Calculated properties

r2SCAN run on amorphous InGaZnO4 of low density (5.24 g/cm³), Zn atom (with a share of the trapped electrons; neighbours O at 2.01, 2.02 and 2.03 Å; nearest metal Zn at 2.56 Å; 1.86 Å from the defect) at an O vacancy holding one H (charge -1; as H on metal; the missing O was bonded to 1 In and 2 Zn; nearest metals In at 1.7 Å, Zn at 1.8 Å, Zn at 1.9 Å, Zn at 2.5 Å and Zn at 3.2 Å) (remark: such values missed their lab check; a learned potential made the glass; metals trap two of the electrons, and in HSE06 such forms are almost never as stable as charge +1) finished: quadrupole coupling C_Q of ⁶⁷Zn = -10.7 MHz, field-gradient asymmetry η = 0.80